DFT results

[r²SCAN] Hf3RhCu2 (space group Cmmm): Re(ε) at 633 nm = -6.6, Im(ε) at 633 nm = 15
[r²SCAN] PtZn2Ga8 (space group C2/m): D(EF) with spin-orbit interaction = 0.27 per eV per atom